DFT results

Calculations on LaScNi₂Si₂ (lanthanum scandium nickel silicide) (P-3m1) with EV93 yield a density of states within about 0.2 eV of the Fermi level of 0.480 states/eV per atom.

With r2SCAN, we obtain for the neutral point defect Kᵢ in K₄CdBr₆ (potassium cadmium bromide) (R-3c) (44-atom cell) a net spin moment of the cell of 1 μB and a largest spin moment on one atom of 0.436 μB.

Calculations on the point defect Zr_{Nb} in Nb₃S₄ (niobium sulfide) (P6₃/m) (1 in 12) with GFN1-xTB (tight binding) yield a density of states within about 0.4 eV of the Fermi level of 0.878 states/eV per atom.

With PBEsol+DMFT, we obtain for AlB2-type manganese diboride (P6/mmm) a largest lasting moment of a d shell in the paramagnet of 1.810 μB and a largest instantaneous moment of a d shell of 2.495 μB.

Calculations on the point defect Mo_{Ta} in tantalum phosphide (I4₁md) (1 in 18) with PET-OMat-S+D3(BJ) (machine-learned potential) yield a substitution energy of 0.72 eV.

Calculations on the point defect Se_{Br} in potassium tetrabromoplatinate(II) (P4/mmm) (1 in 16) with BLYP yield a theoretical gap between filled and empty levels of 0.096 eV.

With HSEsol, we obtain for the (001) facet of Hf₄NbN₄ (hafnium niobium nitride) (I4/m) (6.8 Å film) a work function of 3.01 eV.

With HSE06, we obtain for BaCa3Au2O4Cl2 (Pm) a mean distance from Ba to its 3 nearest neighbours of 2.491 Å and a mean distance from Ca to its 3 nearest neighbours of 2.280 Å.